Calculations on LaRh2B2N [I4/mmm] with GGA-PBEsol yield a B_0 of 217 GPa.
Calculations on Rh1 W1 [No. 129] with PET-OMAD-S (machine-learned potential) yield an atomic volume of 14.6 Å3/atom.
With r2SCAN+D3(BJ)-ATM, we obtain for Ag2 Au1 [No. 12] a calculated band gap of 0.00 eV.
Calculations on Ca2H2O2ClBr [P3m1] with HSE yield a calculated band gap of 5.70 eV.
With HSE, we obtain for Pt3 Ta1 [No. 69] a calculated band gap of 0.00 eV.
Calculations on Al1 Ru3 Ti4 [No. 47] with optB88-vdW (remark: doubtful: it includes the strain energy of another functional's geometry) yield an E_form of -0.65 eV atom⁻¹.
With HSE, we obtain for Ca2 N2 Pd1 Pt1 [No. 47] a calculated band gap of 0.00 eV.
Calculations on ordered Y2GeBr1.5Cl0.5 [No. 8] with r2SCAN+D3(BJ) (remark: doubtful) yield an effective mass of electrons of 0.31 m_e.